{"compound": "alpha-quartz silicon dioxide", "space_group": "P3_221", "system": "tin–sulfur complex (Sn_{Si}–S_{O}), charge +3, spin 1/2, about C1 symmetry, nucleus: S with 2 O at 1.55 Å, part of the defect and with the most spin", "method": "DD-PBE0 on HSE06 geometries", "remark": "the sign means little, as η is near 1", "quadrupole coupling eQVzz/h of ³³S [MHz]": -31.9}
{"compound": "the reaction Hf(HF)NF* → HfNF* + HF* on Hf/N-terminated HfN(100)", "method": "optB88-vdW//rev-vdW-DF2", "remark": "the same calculation in rev-vdW-DF2 missed its lab check; freeing the products takes more than this barrier; a reactant or product has no intact minimum", "activation barrier from the adsorbed reactant [eV]": 0.35}